Calculated properties

According to PBEsol, hafnium-alloyed rutile TiO₂ containing 1 Hf in place of Ti per 8 formula units ((001) film biaxially strained by 0%, space group C2/m, indexed on the ideal rutile cell with a ≤ b) (remark: the same calculation in PBEsol on the r2SCAN+rVV10 structure missed its lab check) has an optical permittivity along a of 6.69, an optical permittivity along b of 6.69 and an optical permittivity along c of 8.05. According to LDA, the layered Ruddlesden-Popper perovskite Ca₃Zr₂O₇ ((001) film at +2% biaxial strain, space group Cmc21, the ideal Ruddlesden-Popper cell's axes a ≤ b) (remark: the same calculation in PBEsol on the r2SCAN+rVV10 structure missed its lab check) has an optical permittivity along a of 4.42, an optical permittivity along b of 4.42 and an optical permittivity along c of 4.27. According to PBEsol on r2SCAN+rVV10 geometries, perovskite CaTiO3 ((110) film at 0% biaxial strain, space group P-1, pseudocubic axes a ≤ b) (remark: this method missed its lab check) has an optical permittivity along a of 6.29, an optical permittivity along b of 6.28 and an optical permittivity along c of 6.29. At the PBEsol on r2SCAN+rVV10 geometries level, a perovskite-type SrTiO₃/SrZrO₃ superlattice with (111) interfaces (stress-free P21/c phase, 1/1 cation-plane repeat, referred to the pseudocubic cell with a ≤ b ≤ c) (remark: this method missed its lab check) shows an optical permittivity along a of 5.36, an optical permittivity along b of 5.38 and an optical permittivity along c of 5.38. At the LDA level, perovskite SrTiO3 with 2 interstitial H and 1 Sr vacancy in 8 formula units (lowest arrangement found, stress-free, space group Pm, pseudocubic axes a ≤ b ≤ c) (remark: the same calculation in PBEsol on the r2SCAN+rVV10 structure missed its lab check) shows an optical permittivity along a of 6.10, an optical permittivity along b of 5.65 and an optical permittivity along c of 5.84. At the LDA level, SrTiO₃ perovskite (2 Sc_Ti + 1 O vacancy per 4 f.u.) (stress-free monoclinic Cm phase, most stable ordering found, pseudocubic frame with a ≤ b ≤ c) (remark: the same calculation in PBEsol on the r2SCAN+rVV10 structure missed its lab check) shows an optical permittivity along a of 4.82, an optical permittivity along b of 4.88 and an optical permittivity along c of 4.62. At the PBEsol level, CaZrO₃ with the perovskite structure ((110) film, +2% biaxial epitaxial strain, Pnma, a_pc ≤ b_pc) (remark: the same calculation in PBEsol on the r2SCAN+rVV10 structure missed its lab check) shows an optical permittivity along a of 4.70, an optical permittivity along b of 4.70 and an optical permittivity along c of 4.65. At the LDA level, rutile TiO2 ((111) film at -3% biaxial strain, space group Cm, the ideal rutile cell's axes a ≤ b) (remark: the same calculation in PBEsol on the r2SCAN+rVV10 structure missed its lab check) shows an optical permittivity along a of 7.60, an optical permittivity along b of 7.60 and an optical permittivity along c of 8.70.